Simulation summary

r²SCAN gives PrZn2Al2 in I4/mmm a single-axis rms displacement u_rms (Pr, 298 K) of 0.075 Å, a single-axis rms displacement u_rms (Zn, 298 K) of 0.089 Å and a single-axis rms displacement u_rms (Al, 298 K) of 0.087 Å.
r²SCAN gives Mn23C6 in Fm-3m, No. 225 a single-axis rms displacement u_rms (Mn, 298 K) of 0.065 Å and a single-axis rms displacement u_rms (C, 298 K) of 0.075 Å.
r2SCAN+rVV10 predicts that CuInTe2 in I-42d has a single-axis rms displacement u_rms (Cu, 298 K) of 0.135 Å, a single-axis rms displacement u_rms (In, 298 K) of 0.120 Å and a single-axis rms displacement u_rms (Te, 298 K) of 0.111 Å.
r2SCAN+rVV10 predicts that AgInSbSe4 in Imma, No. 74 has a single-axis rms displacement u_rms (Ag, 298 K) of 0.163 Å, a single-axis rms displacement u_rms (In, 298 K) of 0.149 Å, a single-axis rms displacement u_rms (Sb, 298 K) of 0.134 Å and a single-axis rms displacement u_rms (Se, 298 K) of 0.136 Å.
r2SCAN+U gives AlWO4 in C2/m, No. 12 a single-axis rms displacement u_rms (Al, 298 K) of 0.056 Å, a single-axis rms displacement u_rms (W, 298 K) of 0.045 Å and a single-axis rms displacement u_rms (O, 298 K) of 0.063 Å.
r²SCAN gives half-Heusler NbIrSn a single-axis rms displacement u_rms (Nb, 298 K) of 0.058 Å, a single-axis rms displacement u_rms (Ir, 298 K) of 0.058 Å and a single-axis rms displacement u_rms (Sn, 298 K) of 0.063 Å.
r²SCAN gives BaMg2Ga2N4 in Cm a single-axis rms displacement u_rms (Ba, 298 K) of 0.081 Å, a single-axis rms displacement u_rms (Mg, 298 K) of 0.074 Å, a single-axis rms displacement u_rms (Ga, 298 K) of 0.064 Å and a single-axis rms displacement u_rms (N, 298 K) of 0.072 Å.
r2SCAN+rVV10 gives Sr2CaBi2 in P-3m1 a single-axis rms displacement u_rms (Sr, 298 K) of 0.131 Å, a single-axis rms displacement u_rms (Ca, 298 K) of 0.147 Å and a single-axis rms displacement u_rms (Bi, 298 K) of 0.120 Å.
r²SCAN gives Cd2(SeO3)F2 in Pnma, No. 62 a single-axis rms displacement u_rms (Cd, 298 K) of 0.100 Å, a single-axis rms displacement u_rms (Se, 298 K) of 0.095 Å, a single-axis rms displacement u_rms (O, 298 K) of 0.126 Å and a single-axis rms displacement u_rms (F, 298 K) of 0.131 Å.
r2SCAN+U predicts that MgCoGe2O6 in P-1, No. 2 has a single-axis rms displacement u_rms (Mg, 298 K) of 0.076 Å, a single-axis rms displacement u_rms (Co, 298 K) of 0.069 Å, a single-axis rms displacement u_rms (Ge, 298 K) of 0.062 Å and a single-axis rms displacement u_rms (O, 298 K) of 0.077 Å.
r²SCAN predicts that briartite (Cu2FeGeS4) has a single-axis rms displacement u_rms (Cu, 298 K) of 0.117 Å, a single-axis rms displacement u_rms (Fe, 298 K) of 0.099 Å, a single-axis rms displacement u_rms (Ge, 298 K) of 0.086 Å and a single-axis rms displacement u_rms (S, 298 K) of 0.092 Å.
r²SCAN predicts that ScNb3(PO4)6 in R3, No. 146 has a single-axis rms displacement u_rms (Sc, 298 K) of 0.075 Å, a single-axis rms displacement u_rms (Nb, 298 K) of 0.065 Å, a single-axis rms displacement u_rms (P, 298 K) of 0.074 Å and a single-axis rms displacement u_rms (O, 298 K) of 0.114 Å.
r²SCAN predicts that calcium sulfite (CaSO3) in P2_1/c, No. 14 has a single-axis rms displacement u_rms (Ca, 298 K) of 0.090 Å, a single-axis rms displacement u_rms (S, 298 K) of 0.079 Å and a single-axis rms displacement u_rms (O, 298 K) of 0.102 Å.
r²SCAN gives AgHg3SbO6 in R-3c, No. 167 a single-axis rms displacement u_rms (Ag, 298 K) of 0.268 Å, a single-axis rms displacement u_rms (Hg, 298 K) of 0.114 Å, a single-axis rms displacement u_rms (Sb, 298 K) of 0.082 Å and a single-axis rms displacement u_rms (O, 298 K) of 0.119 Å.
r²SCAN gives ZrMnP in Pnma, No. 62 a single-axis rms displacement u_rms (Zr, 298 K) of 0.057 Å, a single-axis rms displacement u_rms (Mn, 298 K) of 0.063 Å and a single-axis rms displacement u_rms (P, 298 K) of 0.062 Å.
r2SCAN+U gives Sr6BiFe(BO3)6 in R-3, No. 148 a single-axis rms displacement u_rms (Sr, 298 K) of 0.088 Å, a single-axis rms displacement u_rms (Bi, 298 K) of 0.078 Å, a single-axis rms displacement u_rms (Fe, 298 K) of 0.072 Å, a single-axis rms displacement u_rms (B, 298 K) of 0.081 Å and a single-axis rms displacement u_rms (O, 298 K) of 0.099 Å.